Simulation summary

r2SCAN+rVV10 gives the band of the bend of OH bonded to two Hf (the highest in wavenumber of 4 such; 2 modes per cell) at the reacting site after the step O-H* + O-HfCl3* → (O)2HfCl2* + HCl (earlier: HfCl4 binds at O-H and loses Cl as HCl; one surface proton had also moved) on hydroxylated monoclinic HfO2(001) slab carrying 7.6 bridging OH groups per square nanometer (in-plane cell area of 1.1 nm²) (remark: such values missed their lab check in r2SCAN+rVV10; the product may have lower forms) an intensity-weighted harmonic frequency ΣI_iω_i/ΣI_i of 1152 cm⁻¹ and a harmonic wavenumber after deuteration (H → D) of 833 cm⁻¹. r2SCAN+rVV10 gives the band of the skeletal bend at N bonded to two C and Ga (mixed with the Ga-N stretch of N bonded to two C and Ga; skeletal bend at Ga bonded to four N; one mode per cell) at the reacting site after the step SiMe3(NMe2) → SiMe3* + NMe2* on clean GaN(10-10) (in-plane cell area of 1.0 nm²) (remark: the product may have lower forms) a harm. freq. of 360 cm⁻¹ and a harmonic wavenumber after deuteration (H → D) of 314 cm⁻¹. rev-vdW-DF2 gives the band of the symmetric Si-H stretch of SiH3 bonded to Si (one mode per cell) at the reacting site after the step Si2H6(g) → Si2H5* + H* (at two neighbouring top atoms (bare Si and bare Si)) on otherwise H-saturated Si(111) surface (in-plane cell area of 1.2 nm²) (remark: the product may have lower forms) a harm. freq. of 2134 cm⁻¹. r2SCAN+rVV10 predicts that a gain peak (mostly the O-H stretch of weakly hydrogen-bonded OH bonded to Si; the higher in wavenumber of 2 such) in the infrared difference spectrum (after less before, reacting groups only, field normal to the surface, 20 cm-1 line width) of the step In-O-H* + HfCl4 → In-O-HfCl3* + HCl (earlier: InMe3 binds at O-H and loses Me as CH4, then H2O replaces the grafted group's Me with OH, releasing CH4 (twice)) on α-cristobalite SiO2(101) surface with 4.9 single silanol groups per nm² (in-plane cell area of 1.6 nm²) (remark: such values missed their lab check in r2SCAN+rVV10; the product may have lower forms) has a harm. freq. of 3779 cm⁻¹.